Simulation summary

DFT-PBE run on HfWO₄ (space group Cmmm) finished: density of states within about 0.2 eV of the Fermi level = 0.762 states/eV per atom
DFT (r2SCAN) run on IrPtSi₂ (space group Pmn2₁) finished: density of states within about 0.2 eV of the Fermi level = 0.123 states/eV per atom
DFT-PBEsol run on MoCsF₃ (space group Pm3̄m) finished: density of states within about 0.2 eV of the Fermi level = 1.039 states/eV per atom
DFT-PBE run on La₂RuBiO₆ (space group R3), pressurized to 2.5 GPa finished: density of states within about 0.2 eV of the Fermi level = 0.369 states/eV per atom, spin polarisation near the Fermi level = -98.71 %, largest spin moment on one atom = 0.776 μB
DFT-PBE run on In2B2SbAs2P (space group Pmm2) finished: density of states within about 0.2 eV of the Fermi level = 0.112 states/eV per atom
DFT-PBE run on gamma-AlTi, -2.4% (100) biaxial strain finished: density of states within about 0.2 eV of the Fermi level = 0.880 states/eV per atom, mean Fermi velocity = 3.782 10⁵ m/s, energy relative to the unstrained cell = 13.30 meV/atom, mean in-plane stress, positive in tension = -5.169 GPa
DFT (LDA) run on Sn (space group Imma), -4.5% equibiaxial strain in (001), other strain components zero finished: density of states within about 0.2 eV of the Fermi level = 0.395 states/eV per atom, mean Fermi velocity = 13.74 10⁵ m/s
r²SCAN+rVV10 run on PbGeAs₂ (space group R3m) finished: density of states within about 0.2 eV of the Fermi level = 0.114 states/eV per atom